First-principles data

r²SCAN with HSE06 band edges predicts that hydrogen at an interstitial site (H_i) in Bi2Si2O7 (space group #12) (remark: further charges may be stable) has a charge-state transition level (+/-) referenced to the VBM of 2.62 eV and a charge-state transition level (+/-) under the CBM of 0.86 eV. hybrid DFT (HSE06) predicts that aluminum-site beryllium (Be_Al) in AlICl6 (space group #4) (remark: further charges may be stable) has a charge-state transition level (0/-) referenced to the VBM of 1.14 eV and a charge-state transition level (0/-) under the CBM of 2.28 eV. hybrid DFT (HSE06) gives a native oxygen interstitial (O_i) in LaSb3O9 (space group #63) a charge-state transition level (2+/+) referenced to the VBM of 0.78 eV, a charge-state transition level (2+/+) under the CBM of 2.73 eV, a charge-state transition level (+/0) referenced to the VBM of 1.69 eV, a charge-state transition level (+/0) under the CBM of 1.82 eV, a charge-state transition level (0/2-) referenced to the VBM of 2.69 eV and a charge-state transition level (0/2-) under the CBM of 0.82 eV. r²SCAN+rVV10 with HSE06 band edges predicts that a native tin interstitial (Sn_i) in antiperovskite SnSr3O (remark: further charges may be stable) has a charge-state transition level (-/2-) referenced to the VBM of 0.15 eV and a charge-state transition level (-/2-) under the CBM of 0.01 eV.